{"compound": "monoclinic TiSiO4", "space_group": "#3", "method": "rigid-ion Morse (force field)", "shear modulus (Hill average) [GPa]": 23.51, "Young's modulus (Hill average) [GPa]": 49.43, "Poisson's ratio (Hill average)": 0.051, "longitudinal speed of sound in a polycrystal [km/s]": 4.465, "transverse speed of sound in a polycrystal [km/s]": 3.071, "elastic Debye temperature [K]": 398.9}